Simulation summary

Task: estimate the r²SCAN+rVV10 result for a surface O atom (bonded to 4 Ga; 1.6 Å below the adsorbate-free surface's top heavy atom) beside reacted AsH3 (split into AsH2 (on Ga) and H (on O)) on bare (010) β-Ga2O3 (adsorption density 0.73 nm⁻²) (remark: the surface is metastable, as it has a lower form; other products may be lower).
Answer: smallest bond length d(O–Ga) 1.92 Å and largest bond length d(O–Ga) 2.14 Å